DFT results

- hexagonal ReWS$_{2}$Se$_{2}$ (P-6m2): PBE (remark: doubtful: it includes the strain energy of another functional's geometry) energy relative to the composition-weighted average of WSSe and ReSSe in their P-6m2 forms -26.97 meV/atom